Calculated properties

Crystal & System & Theory & Remark & Result \\
\hline
a-InGaZnO4 cooled at a rate of 270 × 10¹² K/s & O atom (bonded to 2 In, 1 Ga and 1 Zn at 1.98 to 2.20 Å), defect-free, quenched sample 1 & r²SCAN with semicore states & such values missed their lab check; a learned potential made the glass & electric quadrupole coupling constant C_Q of the O-17 nucleus 2.68 MHz \\
electron-impact polar dissociation of BeO gas to O⁻ + Be⁺ & - & CCSD(T)//ωB97X-D3(BJ) & not checked against measurements & thermochemical reaction threshold ΔE(0 K) 12.33 eV \\
formation of SiH2OC(CH3)(CHC(CH3)(O))* and H* from SiH3OC(CH3)(CHC(CH3)(O))* on MnP-structured RhSi(011) terminated by Si atoms (axes chosen so that b < a < c) & - & harmonic transition-state theory on RPBE//rev-vdW-DF2 & the saddle is mainly another motion than the bond's breaking & base-10 logarithm of the per-site reverse rate constant in s⁻¹ at 300 °C and unit coverages 0.9; log₁₀ of the surface reaction probability per collision from the gas phase at 300 °C -4.4 \\
CH2CHCCH2* + O* → CH2CCHCH* + OH* step on the (111) surface of Rh & - & harmonic transition-state theory on r²SCAN+rVV10//rev-vdW-DF2 & the same calculation in rev-vdW-DF2 missed its lab check on barriers; the slab's lower magnetic state isn't used & lg(k_f/s⁻¹) at 200 °C, site-normalised, unit coverages -0.6; lg(k_f/s⁻¹) at 300 °C, site-normalised, unit coverages 1.8; lg(k_f/s⁻¹) at 400 °C, site-normalised, unit coverages 3.5; base-10 logarithm of the per-site reverse rate constant in s⁻¹ at 300 °C and unit coverages 1.8 \\